Calculated properties

crystal  symmetry  system  method  remark  result
Ta3C2S2  P-3m1  (0001) surface  the study of adsorption in HSE06+D4 (starting from r2SCAN's structures)  -  adsorption energy of hydrogen from HSE06 with the D4 dispersion correction 0.34 eV
Nb3Al2C2  I4/mmm  (110) surface  the study of adsorption in HSE06+D4 (starting from r2SCAN's structures)  -  adsorption energy of hydrogen from HSE06 with the D4 dispersion correction -0.56 eV
CuInS4Si  I-4, No. 82  (0 0 1) slab  the study of adsorption in HSE06+D4 (starting from r2SCAN+rVV10's structures)  -  adsorption energy of hydrogen from HSE06 with the D4 dispersion correction 1.43 eV
Cu2GeS2Se2Zn  Pmn21, No. 31  (0 1 0) slab  the study of adsorption in HSE06+D4 (starting from r2SCAN's structures)  -  adsorption energy of hydrogen from HSE06 with the D4 dispersion correction 1.11 eV
C2In2Mo2Ti  P3m1, No. 156  (0001) slab  the study of adsorption in HSE06+D4 (starting from r2SCAN's structures)  -  adsorption energy of hydrogen from HSE06 with the D4 dispersion correction -0.05 eV
Ta3Ru12Ga10Ge  Cmmm  (010) surface  the study of adsorption in HSE06+D4 (starting from r2SCAN's structures)  -  adsorption energy of hydrogen from HSE06 with the D4 dispersion correction -0.25 eV; HSE06-D4 adsorption energy of CO -0.36 eV; HSE06-D4 adsorption energy of H relative to that of CO 0.11 eV
N30Pd8Zr33  P-1, No. 2  (0 0 1) slab  the study of adsorption in HSE06+D4 (starting from r2SCAN's structures)  -  adsorption energy of hydrogen from HSE06 with the D4 dispersion correction -0.39 eV; HSE06-D4 adsorption energy of OH 1.05 eV; HSE06-D4 adsorption energy of H relative to that of OH -1.44 eV
Ge4Hf5  P41212, No. 92  (1 1 0) slab  the study of adsorption in HSE06+D4 (starting from r2SCAN's structures)  -  adsorption energy of hydrogen from HSE06 with the D4 dispersion correction -1.52 eV; adsorption energy of nitrogen from HSE06 with the D4 dispersion correction -3.19 eV; ΔE_H* − ΔE_N* at the HSE06-D4 level 1.66 eV
IrPd11Au4Sn12Sb4  Cm  (100) surface  the study of adsorption in HSE06+D4 (starting from r2SCAN's structures)  -  adsorption energy of hydrogen from HSE06 with the D4 dispersion correction -0.49 eV
LaO6V2Y  P21/m, No. 11  (1 2 -1) slab, slab: large  the study of adsorption in HSE06+D4 (starting from r2SCAN's structures)  -  adsorption energy of hydrogen from HSE06 with the D4 dispersion correction -0.19 eV
ullmannite-type IrSbSe  -  (1 0 0) slab  the study of adsorption in HSE06+D4 (starting from r2SCAN+rVV10's structures)  at this coverage  adsorption energy of hydrogen from HSE06 with the D4 dispersion correction -0.74 eV
rock salt PY  Fm-3m, No. 225  (1 0 0) slab, slab: large  the study of adsorption in HSE06+D4 (starting from r2SCAN's structures)  -  adsorption energy of hydrogen from HSE06 with the D4 dispersion correction 0.43 eV
Hf7N16Sc8W  R-3m, No. 166  (10-14) slab  the study of adsorption in HSE06+D4 (starting from r2SCAN's structures)  -  adsorption energy of hydrogen from HSE06 with the D4 dispersion correction -0.67 eV; adsorption energy of nitrogen from HSE06 with the D4 dispersion correction -1.00 eV; ΔE_H* − ΔE_N* at the HSE06-D4 level 0.33 eV
Zr4GaSi7  Imm2  (101) surface  the study of adsorption in HSE06+D4 (starting from r2SCAN's structures)  on one of two sides that nearly tie  adsorption energy of hydrogen from HSE06 with the D4 dispersion correction -0.82 eV; ΔE_H* − ΔE_N* at the HSE06-D4 level 0.47 eV
CuGa3Ni  P3m1, No. 156  (11-20) slab  the study of adsorption in HSE06+D4 (starting from r2SCAN's structures)  -  adsorption energy of hydrogen from HSE06 with the D4 dispersion correction -0.24 eV
Ga4Al2O9  C2/m  (100) surface  the study of adsorption in HSE06+D4 (starting from r2SCAN's structures)  at this coverage  adsorption energy of hydrogen from HSE06 with the D4 dispersion correction 1.71 eV
Ge18Hf17  P21, No. 4  (0 0 1) slab  the study of adsorption in HSE06+D4 (starting from r2SCAN's structures)  on one of two sides that nearly tie  adsorption energy of hydrogen from HSE06 with the D4 dispersion correction -0.33 eV; ΔE_H* − ΔE_N* at the HSE06-D4 level 0.82 eV
Cs2Se3V  C2/m, No. 12  (1 1 -1) slab, slab: large  the study of adsorption in HSE06+D4 (starting from r2SCAN+rVV10's structures)  -  adsorption energy of hydrogen from HSE06 with the D4 dispersion correction 0.01 eV
PdCu47Ge6  P-6  (0001) surface  the study of adsorption in HSE06+D4 (starting from r2SCAN's structures)  -  adsorption energy of hydrogen from HSE06 with the D4 dispersion correction -0.38 eV; HSE06-D4 adsorption energy of CO -0.90 eV; HSE06-D4 adsorption energy of H relative to that of CO 0.53 eV
GeTaW2  P4/nmm, No. 129  (0 0 1) slab  the study of adsorption in HSE06+D4 (starting from r2SCAN's structures)  -  adsorption energy of hydrogen from HSE06 with the D4 dispersion correction 0.03 eV
AgBr8C4Hf8  P-3m1, No. 164  (0001) slab  the study of adsorption in HSE06+D4 (starting from r2SCAN's structures)  -  adsorption energy of hydrogen from HSE06 with the D4 dispersion correction -0.52 eV; HSE06-D4 adsorption energy of OH -0.01 eV; HSE06-D4 adsorption energy of H relative to that of OH -0.51 eV
Ga2P4SnZn  I-42m, No. 121  (1 0 2) slab, slab: large  the study of adsorption in HSE06+D4 (starting from r2SCAN's structures)  -  adsorption energy of hydrogen from HSE06 with the D4 dispersion correction -0.62 eV
KMnS2  C2/c, No. 15  (0 1 0) slab, slab: large  the study of adsorption in HSE06+D4 (starting from r2SCAN's structures)  -  adsorption energy of hydrogen from HSE06 with the D4 dispersion correction -0.29 eV
BaGa2Li2N4Sr  P21, No. 4  (1 0 1) slab, slab: large  the study of adsorption in HSE06+D4 (starting from r2SCAN's structures)  at this coverage  adsorption energy of hydrogen from HSE06 with the D4 dispersion correction -0.99 eV